{"formula": "Sc₂GeSiO₇", "sg": "No. 8", "xc": "optB86b-vdW", "remark": "doubtful: it includes the strain energy of another functional's geometry", "formation energy per atom [eV/atom]": -3.02}
{"formula": "ordered InP₀.₂₅As₀.₅Sb₀.₂₅", "sg": "No. 25", "xc": "PBE+D3(BJ)", "formation energy per atom [eV/atom]": -0.14}
{"formula": "SnGe", "sg": "Imm2", "xc": "SevenNet-0 (machine-learned potential)", "formation energy per atom [eV/atom]": 0.04}
{"formula": "PtPdGeSi", "sg": "P21/m", "xc": "DFT (r2SCAN)", "remark": "doubtful: it includes the strain energy of another functional's geometry", "formation energy per atom [eV/atom]": -0.55}
{"formula": "pyrite PdSe₂", "xc": "DFT (PBEsol)", "formation energy per atom [eV/atom]": -0.30}
{"formula": "ScCd₃", "sg": "No. 194", "xc": "DFT (PBEsol)", "formation energy per atom [eV/atom]": -0.26}
{"formula": "YCuOTe", "sg": "No. 156", "xc": "MACE-MPA-0 (machine-learned potential)", "formation energy per atom [eV/atom]": -1.60}
{"formula": "AlGaTeSe", "sg": "P3m1", "xc": "r2SCAN+D4", "formation energy per atom [eV/atom]": -0.57}
{"formula": "Bi₄AsTe₂Se₂Br", "sg": "No. 8", "xc": "PBE+D3", "remark": "doubtful: it includes the strain energy of another functional's geometry", "formation energy per atom [eV/atom]": -0.27}
{"formula": "Ga2TeSe", "case": "sheet", "xc": "PBE+D3(BJ)", "remark": "doubtful: it includes the strain energy of another functional's geometry", "formation energy per atom [eV/atom]": -0.36}
{"formula": "ordered GeTe₀.₅Se₀.₅", "case": "two-dimensional (2D) nanosheet", "xc": "PET-MAD-S 1.6 (machine-learned potential)", "remark": "doubtful: it relaxed to a cell whose proportions differ from the given one's by over 8%", "formation energy per atom [eV/atom]": -0.04}
{"formula": "W₃Ag₂", "sg": "No. 69", "xc": "MACE-MPA-0 (machine-learned potential)", "formation energy per atom [eV/atom]": 0.29}